Formula & Space group & System & observed & Theory & Remark & Bulk resistivity at room temperature [uOhm cm] \\
\hline
Ti$_4$AlSiC$_2$ & P-6m2 & - & - & DFT (r2SCAN) & - & 19.5 \\
Ti$_4$AuGaC$_2$ & P-6m2 & - & - & DFT (r2SCAN) & - & 50.3 \\
Pd$_3$Rh & Pm-3m & on the lattice of Pd3Ag & - & DFT (r2SCAN) & - & 11.6 \\
ZrTi$_2$Si$_6$ & C222 & - & - & DFT-PBEsol & - & 17.0 \\
PtAl3 & Cmcm & - & - & DFT (r2SCAN) & - & 9.9 \\
IrGe$_2$ & Fm-3m & on the lattice of IrSn2 & - & DFT-PBEsol & doubtful & 114.0 \\
Zr$_2$WGe$_2$Si$_4$ & C222 & on the lattice of Ta2WGe2Si4 & - & DFT (r2SCAN) & - & 14.8 \\
Hf3TaC4 & P4/mmm & - & - & DFT-PBEsol & - & 15.8 \\
Sc2PdAu & P4/mmm & - & - & DFT-PBEsol & - & 24.5 \\
HfAgNiAl & P6$_3$mc & on the lattice of HfPdNiAl & - & DFT-PBEsol & - & 33.0 \\
SrZn$_2$GaGe & I4mm & - & - & DFT (r2SCAN) & - & 16.4 \\
SrMgAu$_2$Si$_2$ & P-3m1 & - & - & DFT-PBEsol & - & 30.7 \\
W$_5$Cu & P4/mmm & - & - & DFT (r2SCAN) & - & 26.8 \\
Zr$_2$MgIn & I4/mmm & - & - & DFT-PBEsol & - & 29.7 \\
YHfCu$_4$Al$_2$ & P-6m2 & - & - & DFT-PBEsol & - & 21.2 \\
Ni$_2$Si & P-62m & - & Ni2Si (orthorhombic, Pnma): resistivity = 25 μΩ cm (approximate) & DFT-PBEsol & - & 12.9 \\